Calculated properties

DFT (LDA) run on CoSn₅U (P4/mmm, tetragonal) finished: magnetic moment = 0.3 μB per atom
rev-vdW-DF2 run on SSe₅V₃ (Cm, monoclinic), at the lattice parameters of Mo₃SSe₅ finished: magnetic moment = 0.3 μB per atom
r2SCAN+rVV10 run on As₄CaMn₈Sr (P2/m, monoclinic) (remark: doubtful: the cells may be in different spin or electronic states, so their differences needn't come from the stated change) finished: magnetic moment = 1.8 μB per atom
DFT-HSE06 run on RbFeI3 (P63/mmc), spins up-down-up-down finished: magnetic moment = 0.0 μB per atom
DFT-r2SCAN run on Fe3PdNi12 (P4/mmm) finished: magnetic moment = 1.1 μB per atom
DFT-r2SCAN run on Co₇Cr (P4/mmm, tetragonal), ε_biax = -1.5% in the (001) plane finished: magnetic moment = 1.8 μB per atom
DFT-r2SCAN run on V3Mn2ReCo3Pt3 (P-1), +1.5% biaxial strain in the (100) plane, other dimensions held (remark: doubtful) finished: magnetic moment = 0.6 μB per atom
rev-vdW-DF2 run on Mo₂Se₄Te₂V (P3m1, trigonal), at the lattice parameters of NbMo₂Se₄Te₂ finished: magnetic moment = 0.1 μB per atom
PBEsol+SOC run on Co₂Lu₃Zn (P4/mmm, tetragonal), at the lattice parameters of Y₃Co₂Zn finished: magnetic moment = 0.1 μB per atom
SOGGA run on Fe₇InN₂ (P4/mmm, tetragonal) finished: magnetic moment = 1.2 μB per atom
PBEsol+SOC run on CrTe₅ (Cmcm, orthorhombic) finished: magnetic moment = 0.3 μB per atom
vdW-DF-cx run on NNi₈ (Fm-3m, cubic), spin-polarized, FM finished: magnetic moment = 0.3 μB per atom
v2-sregTM run on alpha-nickel molybdate, (100) biaxial strain, ε_∥ = +2.4%, ε_⊥ = 0 finished: magnetic moment = 0.3 μB per atom
DFT-PBEsol run on CoPd5 (Cmmm), spins parallel finished: magnetic moment = 0.6 μB per atom
DFT-HSE06 run on CaF₆Re (R-3, rhombohedral), ε_[0001] = -2.4%, uniaxial finished: magnetic moment = 0.4 μB per atom
DFT-HSE06 run on BiCl₆KMn (P312, trigonal), ferromagnetic (10-11) sheets with alternating magnetization finished: magnetic moment = 0.0 μB per atom